Simulation summary

With r²SCAN, we obtain for LiAlSi3O8 (space group #5) a net spin moment of 0.00 μ_B/atom.
Calculations on TlCuHfTe3 (space group Cmmm) with r2SCAN+rVV10 yield a net spin moment of 0.00 μ_B/atom.
Calculations on BaHfTe2Se (space group #62) with r2SCAN+rVV10 yield a net spin moment of 0.00 μ_B/atom.
Calculations on Ti2TaZnC2 (space group #194) with r²SCAN yield a net spin moment of 0.00 μ_B/atom.
With r²SCAN, we obtain for Cs2BiF5 (space group #107) a net spin moment of 0.00 μ_B/atom.
Calculations on Rb3CrO(CO3)2 (space group #65) with PBE+U yield a net spin moment of 0.00 μ_B/atom.
With HSE06+D3, we obtain for PbBiO2Cl (space group #107) a net spin moment of 0.00 μ_B/atom.
Calculations on FeCo2Pd (space group I-4) with r²SCAN yield a net spin moment of 1.76 μ_B/atom.
Calculations on LuFe5Al7 (space group #44) with r²SCAN yield a net spin moment of 0.80 μ_B/atom.
Calculations on NASICON Na4Zr2Si3O12 with r²SCAN yield a net spin moment of 0.00 μ_B/atom.
Calculations on TmAgSe2 (space group #19) with r²SCAN (remark: 4f moments left out) yield a net spin moment of 0.00 μ_B/atom.
Calculations on (CNBr)(CNCl) (space group Pmmn) with r2SCAN+D4 yield a net spin moment of 0.00 μ_B/atom.